Compound  Symmetry  System  Functional  Remark  Result
shorted FeCAP made of (111)-oriented Pca21 HfO₂ and Ru(0001) electrodes  -  6 cation planes thick, hcp Ru strained to fit the film, abrupt single-domain model, polarization counted from cubic fluorite, with 1/2 H added for each outermost cation at its top interface, polarized away from the top interface  PBEsol on r2SCAN+rVV10 geometries  the same calculation in HSE06 missed its lab check  electron barrier height for polarization directed away from the interface 1.93 eV; electron injection barrier at the electrode to which the polarization points 2.01 eV; E_F − E_V at the interface that the polarisation points away from 2.43 eV; φ_Bp at the interface where P points from the film into the electrode 2.35 eV
S on Si's site near the interface of pseudomorphic Si0.75Ge0.25 on Si(001)  -  3.3 Å into the Si0.75Ge0.25 from interface 1  HISS  one site in one model; shallow levels aren't counted  equilibrium trap charge state with the Fermi level at E_v of Si₀.₇₅Ge₀.₂₅ 2 e; stable charge state for the Fermi level at the Si₀.₇₅Ge₀.₂₅ conduction band minimum 0.00 e
an As vacancy near the interface of Al2O3 on As-terminated GaAs(001)  -  6.5 Å into the GaAs from interface 1, the upper As-terminated (001) face of GaAs against Al2O3, at a site bonded to 4 Ga  hybrid DFT (HSE06)  one site in one model; this method missed its lab check  disproportionation energy U_eff for 2 D^q → D^(q+1) + D^(q−1), q = +2 -0.46 eV; disproportionation energy U_eff for 2 D^q → D^(q+1) + D^(q−1), q = +1 1.12 eV
H₃O⁺-assisted aqueous hydrolysis of the Sc-O bond in the Sc silicate cluster Sc(OH)₂(H₂O)-OSi(OH)₃  -  reactants plus 3 explicit H2O, etchant conc. 1 M, hydrolysis route  LC-ωPBE-D3(BJ)/SMD//B3LYP-D4  this method missed its lab check; the metal has fewer neighbors than in many solids, so may react far more easily than its film; the metal may hold too few waters; ωB97M-V's barriers on metals are below measured ones; forms with a further bridge, which can be much lower, were left out  activation free energy at 25 °C (largest rise from the reactants or any earlier minimum) 53.9 kJ mol⁻¹; common logarithm of the transition-state theory (TST) rate per bond per second in 1 molar etchant at 25 °C 3.4
4H-SiC  P6₃mc  B_{Si}-Sc_{Si} complex, polytype 4H, total charge Q = -1, local symmetry Cs  RPBE at r2SCAN's lattice  -  ⟨d(B–C)⟩ over 3 C neighbors of the defect B 1.714 Å
a-In–Ga–Zn–O with cation ratio In:Ga:Zn = 2:1:3  -  O atom (bonded to 1 In, 2 Ga and 1 Zn; 2.94 Å from the defect) at interstitial H (charge +1; as a hydroxyl; nearest metals Zn at 2.4 Å, Zn at 2.5 Å, In at 2.5 Å, Ga at 2.7 Å and In at 2.7 Å)  LAK on r2SCAN geometries  such values missed their lab check; a learned potential made the glass; includes a lasting rearrangement of the glass  NQCC C_Q for ¹⁷O 2.17 MHz
aqueous conversion of [Zr(C4H3O6)(OH)2(H2O)2]⁻ (distorted pentagonal bipyramidal, singlet, ligand bound by 1 alcohol O, 1 alcohol OH and 1 carboxyl O, protonated at coordinated alcohol O) to [Zr(C4H4O6)(OH)3]⁻ (octahedral, singlet, ligand bound by 1 alcohol OH and 2 carboxyl O, protonated at alcohol O and coordinated alcohol O)  -  balanced by liquid water; ligand, in any protonation state: L-tartrate  LC-ωPBE-D3(BJ)/SMD//B3LYP-D4 with no outer waters  not checked against measurements  standard-state Gibbs free energy change (25 °C) -26.4 kJ mol⁻¹
cluster of 3 Re atoms on Si(111) with each top Si atom bonded to one CH₃  -  lowest-energy isomer identified, without surface reaction  rev-vdW-DF2  the same calculation in r2SCAN+rVV10 missed its lab check; rests on an intact structure that is metastable against reacting with the surface  cluster binding energy per atom vs. separated adatoms on the surface (positive = bound) 2.82 eV; detachment energy of one atom to an isolated adatom 4.36 eV; formation energy per atom relative to the bulk metal 5.12 eV; per-atom atomisation energy of the adsorbed cluster into gas-phase atoms, leaving the clean slab 2.96 eV
TiB₂  P6/mmm  osmium diffusing by the vacancy mechanism, on the Ti sublattice, in a pair with one Ti vacancy  DFT (r2SCAN)  not checked against measurements; may not be converged with the cell's size  binding energy of the solute–vacancy pair (positive values mean binding) 0.92 eV
a-In–Ga–Zn–O with cation ratio In:Ga:Zn = 4:2:3  -  H atom (neighbours Zn at 1.58 Å (which has 3 O), Ga at 1.79 Å (4 O); nearest O at 2.39 and 2.56 Å) at an O vacancy with one H 3.1 Å away (charge 0; as H on metal; the missing O was bonded to 1 In, 1 Ga and 2 Zn; the metals nearest to the vacant site are Zn at 1.9 Å, In at 2.2 Å, In at 2.4 Å, Ga at 2.7 Å and Ga at 3.4 Å)  DFT (r2SCAN)  not checked against measurements; a learned potential made the glass; it may ionize in a larger cell; this form is never the stable one in HSE06  Fermi contact term of the ¹H hyperfine interaction 21.8 MHz; principal hyperfine parameter A_ii of ¹H (smallest in magnitude) 20.5 MHz; intermediate-magnitude principal value of the ¹H hyperfine tensor 20.7 MHz; principal hyperfine parameter A_ii of ¹H (largest in magnitude) 24.2 MHz
wurtzite GaN  P63mc  Mn on Ga's site next to Sn on Ga's site, charge 0, spin 5/2, about C1 symmetry, nucleus: Ga with 4 N at 1.90 to 1.98 Å, 3.23 Å from the atom with the most spin, the lower in isotropic coupling's size of 2 such  hybrid DFT (HSE06)  -  ⁶⁹Ga quadrupolar coupling constant C_Q 16.0 MHz; quadrupole asymmetry parameter 0.81; spin-up minus spin-down electron count in the atom's Voronoi cell 0.008 electrons; atomic s spin population ρ_s (PAW sphere) 0.002 electrons; integrated p spin density inside the atomic PAW sphere 0.004 electrons; N_d↑ − N_d↓ in the atom's PAW sphere 0.002 electrons
(44-83) twin boundary in TaN with the WC structure  -  -  DFT (r2SCAN)  not checked against measurements  ideal work of cleavage of the bulk crystal on the GB planes 6.96 J/m^2
SiO₂ on Si₀.₇₅Ge₀.₂₅(001) with the in-plane lattice parameter of the Si₀.₇₅Ge₀.₂₅ fixed to that of Si  -  Si dangling bond (backed by two Si and one Ge, a centre of the Pb family) with added Br near the interface, at a depth of 0.9 Å in the Si₀.₇₅Ge₀.₂₅ from interface 1  DFT (r2SCAN)  one site in one model; the site was built around H, so may be tight; a lower structure may be missing; not checked against measurements  energy released on binding a free Br atom, with the defect in charge state 0 both before and after 3.32 eV; Br BE w.r.t. isolated atom (Fermi level at Si₀.₇₅Ge₀.₂₅ VB maximum, positive = bound) 3.32 eV; binding energy relative to an isolated Br atom with the Fermi level at midgap of Si₀.₇₅Ge₀.₂₅ (positive = bound) 3.32 eV; energy gain on capture of a neutral Br atom from vacuum (Fermi level at the Si₀.₇₅Ge₀.₂₅ conduction-band minimum, positive if exothermic) 3.09 eV
amorphous In-Ga mixed oxide with a molar In-to-Ga ratio of 1:2  -  Ga atom (bonded to 4 O; 2.48 Å from the defect) at interstitial H (charge +1; as a hydroxyl; nearest metals Ga at 2.4 Å, Ga at 2.5 Å, In at 2.6 Å, Ga at 2.9 Å and In at 3.3 Å)  DFT (r2SCAN)  not checked against measurements; a learned potential made the glass; includes a lasting rearrangement of the glass; without the cell's charged background, about 0.2 eV higher per unit of positive charge; with the core hole its sign may differ  initial-state Ga 1s core-level binding energy shift relative to the Ga average in the defect-free film 0.22 eV; initial-state contribution to the Ga 1s binding energy shift, referenced to the same atom with no defect present 0.15 eV
anatase TiO2 with 2 La for Ti and 1 W for Ti in 8 formula units  -  lowest arrangement found, stress-free, space group P1, the ideal anatase cell's axes a ≤ b, single domain at 0 K and fixed strain  r2SCAN+rVV10 with PBEsol's Born charges and ε∞  this method missed its lab check; the anatase cell is probably only metastable; the anatase cell is partly reconstructed; another form of the cell is lower in this method  differential permittivity along a averaged over fields from −1 to +1 MV/cm 24.6; field-induced polarization along a at 1 MV/cm (stiffer sense) 2.09 μC cm⁻²; energy storage density (ESD) at 1 MV/cm in the stiffer of the ±a directions 1.03 J/cm³; P_ind at 1 MV/cm along the more polarizable of +a and −a 2.10 μC cm⁻²; stored energy density at 1 MV/cm along a (softer field polarity) 1.04 J/cm³
BP  F-43m  C substituting for P at the (111) coherent twin boundary, rotation twin, charge state -1, relative to the same bulk site on the lower-energy side of the polar boundary  r2SCAN (VASP)  not checked against measurements; uncertain by about 0.005 eV from the potential step across the fault  site energy ΔE in a hexagonal (h) stacking environment, 1.0 Å from the centre of the planar defect towards the cation-terminated face 0.080 eV; relative energy of the site in a cubic-stacked layer 1.6 Å from the fault centre towards the anion-terminated face 0.045 eV; segregation energy in a cubic-stacked layer 3.6 Å from the fault centre towards the cation face 0.007 eV; relative energy of the site in a cubic-stacked layer 4.3 Å from the fault centre towards the anion-terminated face 0.043 eV; relative energy of the site in a cubic-stacked layer 6.9 Å from the fault centre towards the anion-terminated face 0.044 eV